Computed values

With MACE-MPA-0 (machine-learned potential), we obtain for aluminum nitride (AlN) (P-6m2) an enthalpy of formation of -0.71 eV per atom. As measured, AlN (P63mc) has a formation enthalpy of -76.47 kcal/mol (single crystal, 298.15 K, direct nitridation calorimetry).
With PBE, we obtain for TiRu$_{2}$IrO$_{8}$ (P2/m) (+0.8% uniaxial strain along [100]) an electronic density of states near the Fermi level (within about 0.4 eV) of 0.599 states/eV per atom, a ΔE vs. the undeformed cell of 0.241 meV per atom and a uniaxial stress σ (positive in tension) of 0.957 GPa.
With PBE+U, we obtain for Ba$_{2}$SrCr$_{3}$O$_{9}$ (P1) an enthalpy of formation of -2.57 eV per atom.
Calculations on Ti$_{3}$Mn$_{3}$Sn$_{2}$ (P-6m2) (+1% uniaxial strain along [0001]) with SCAN (remark: doubtful) yield an electronic density of states near the Fermi level (within about 0.2 eV) of 0.705 states/eV per atom, a spin polarization P close to the Fermi level of -54.52 % and a highest spin moment of any atom of 3.524 μ_B.